Calculated properties

compound & symmetry & system & method & remark & result \\
\hline
cubic Sc$_4$Sn$_3$ & #220 & neutral tin-site vacancy, 28-atom cell, Sn-rich & GGA-PBEsol & - & formation energy 3.2 eV \\
Li2MgZnN2 & R3m & (11-20) surface, 8.7 Å film & DFT-LDA & doubtful: it includes the strain energy of another functional's geometry & surface energy 1.5 J/m² \\